First-principles data

At the DD-PBE0 on HSE06 geometries level, the (La$_\text{Hf}$ + F$_\text{O}$) complex in ordered Hf$_{0.5}$Zr$_{0.5}$O$_2$ (space group Pc) (polar orthorhombic phase, alternating Hf/Zr (001) layers, charge state -1, S = 1/2, O site coordinated by 1 Hf and 2 Zr (average distance 2.11 Å), approximately C1 symmetry) shows a total spin population on the F atoms of 0.01 electrons, a total spin population on the Hf atoms of 0.14 electrons, a total spin population on the La atoms of 0.00 electrons, a total spin population on the O atoms of 0.31 electrons and a total spin population on the Zr atoms of 0.53 electrons. According to HSE06 hybrid DFT, the (V$_\text{O}$ + F$_\text{O}$) complex in A-lanthanum oxide (charge -3, spin 1, on the O site with 6 La at a mean 2.73 Å and the O site with 4 La at a mean 2.39 Å, about C1 symmetry) (remark: the ground state is unsure) has a total spin population on the F atoms of 0.07 electrons, a total spin population on the La atoms of 1.30 electrons and a total spin population on the O atoms of 0.63 electrons. At the HSE06 hybrid DFT level, the (V$_\text{O}$ + F$_\text{O}$) complex in zirconium silicate (space group I4$_1$/amd) (q = -2, S = 1/2, approximate Cs symmetry) shows a total spin population on the F atoms of 0.00 electrons, a total spin population on the O atoms of 0.24 electrons, a total spin population on the Si atoms of 0.18 electrons and a total spin population on the Zr atoms of 0.59 electrons.